Calculated properties

- NbRhNi2 (Pmmn), (001) surface, 9.2 Å film: r²SCAN work function 4.6 eV
- ordered SnS1.5Te0.5, Nb_Sn defect (next to 4 S and 2 Te) in a sheet, 1 in 12: r²SCAN work function 5.4 eV
- LaIrIn2 (Cmcm, no. 63), (010) face, 5.1 Å film: rev-vdW-DF2 work function 3.1 eV
- Zr4CoPt (P4/mcc, no. 124), (101) face, 6.2 Å film: r²SCAN work function 3.6 eV
- AgIn5, (010) film, about 13 Å thick: MS0 work function 4.2 eV
- Co2AuCuSn4 (P-3m1, no. 164), (11-20) face, 10.1 Å film: r²SCAN+SOC work function 4.6 eV
- Fe4Pd4Ni (I4/mmm), (001) surface, 3.6 Å film: r²SCAN work function 4.5 eV
- PdNi2Al3 (P4/mmm), (110) surface, 4.1 Å film: HSE03 work function 4.8 eV
- BaAu4As2, (100) film, about 12 Å thick (on the ordered crystal's own axes): rev-vdW-DF2 work function 3.9 eV
- Ca2W2N5 (C2/m, no. 12), (001) face, 11.4 Å film: HSE work function 2.6 eV
- Au4In2SnSb (I4/mmm, no. 139), (100) face, 14.0 Å film: GGA-PBEsol work function 4.4 eV
- Zr2WVC4 (R3m, no. 160), (11-20) face, 7.9 Å film: HSE work function 3.5 eV
- Ag2In2Sn (P4/mbm, no. 127), (100) face, 16.4 Å film: optB86b-vdW work function 4.3 eV
- Ca2Rh6B (Fm-3m), (111) surface, 4.7 Å film: BEEF-vdW work function 3.8 eV
- BaInTeO6 (P312, no. 149), (11-20) face, 5.5 Å film: GGA-PBEsol work function 7.1 eV
- RuRh2 (P-3m1), (11-20) surface, 4.0 Å film: HSE work function 4.1 eV